Compound; Symmetry; Case; Theory; Remark; Result; observed
AuSb2S2; #11; -; rVV10; -; lowest zone-centre optic mode frequency (negative when imaginary) 40.82 cm⁻¹; -
Ti3Ir; Fm-3m; (110) surface, 6.6 Å film; rMS-RPBEl; -; WF 4.05 eV; -
Zr2PdH2; #139; -; PET-MAD-S 1.6 (machine-learned potential); -; ΔH_f -0.58 eV/atom; -
Hf2MoIn; P4/mmm; (110) surface, 4.8 Å film; DFT (PBEsol); -; calculated electronic band gap 0.00 eV; -
Hf4ZrS8Te2; #156; sulfur-site selenium (Se_{S}) (site 2 of 8), 1-in-24 replacement; r2SCAN+SOC; -; DOS within ~0.4 eV of E_F 0.212 states/eV per atom; -
Ti2AlO5(001) surface; #63; 19.3 Å thick film; DFT-LDA; doubtful: it includes the strain energy of another functional's geometry; surface formation energy 1.83 J m-2; -
Ni3S2(0001) surface; #155; 9.3 Å thick film; DFT-LDA; doubtful: it includes the strain energy of another functional's geometry; surface formation energy 1.75 J m-2; -
CrTiCN(110) surface; #99; 10.4 Å thick film; HSE06 hybrid DFT; -; "DOS within ~0.2 eV of E_F 0.153 states/eV per atom; near-E_F spin polarization 19.25 %; maximum site-projected spin moment 2.570 Bohr magnetons"; -
Y6IrRhO14; #5; -; SevenNet-l3i5 (machine-learned potential); -; incompressibility 138 GPa; -
AlN; P42/mnm; (110) surface, 13.1 Å film; r2SCAN meta-GGA; -; conduction band minimum below the vacuum level 3.05 eV; AlN (phase not stated): electron affinity = 1.9 eV (clean surface, approximate)
anti-B-sesquioxide-type Mg3N2; -; -; PET-OMAD-S (machine-learned potential); -; atomic volume 11.6 Å³ per atom; -
Ti5Zn2Al(100) surface; #139; 9.9 Å thick film; BEEF-vdW; doubtful: it includes the strain energy of another functional's geometry; surface formation energy 1.82 J m-2; -
MgV2Ir3; #123; -; SevenNet-0 (machine-learned potential); -; "single-crystal elastic constant C44 77.26 GPa; ν (Hill average) 0.388; speed of sound (longitudinal, polycrystalline) 4.864 km/s; speed of sound (shear waves, polycrystal) 2.079 km/s; elastic Debye temperature θ_D 286.5 K"; -
LaY2In; #119; -; HSE06 hybrid DFT; -; calculated electronic band gap 0.00 eV; -
Ba5Cr5O14; #164; oxygen-site arsenic (As_{O}) (2-fold site), 1-in-14 replacement; DFT (PBEsol); not the ground state; substitution energy E_sub 4.51 eV; -
CoSe; #166; -; PBEsol+DMFT; -; "maximum PM-phase persistent d-shell moment 0.333 Bohr magnetons; max. d-shell μ_inst 1.525 Bohr magnetons; quasiparticle mass enhancement 1.600"; -